formula  system  method  remark  peak total electron-impact ionization cross section [Å²]  electron energy at the peak of the ionization cross section [eV]
gaseous RhCp(CO)  name: carbonyl(cyclopentadienyl)rhodium  binary-encounter-Bethe (BEB) theory on G0W0 levels//ωB97X-D3(BJ)  not checked against measurements; a ground state's spin is unsure  22.5  75
gaseous AuBr2  name: gold dibromide  binary-encounter-Bethe (BEB) theory on G0W0 levels//ωB97X-D3(BJ)  not checked against measurements  14.6  66